Simulation summary

compound & system & functional & remark & segregation energy at the most stable site, relative to the most stable site in bulk Ir (negative = bound) [eV] \\
\hline
Mo at the Σ5 [001] symmetric tilt grain boundary with (210) boundary plane in fcc Ir & 1.21 at/nm² of solute & GGA-PBEsol & the same calculation in r2SCAN missed its lab check & -0.09 \\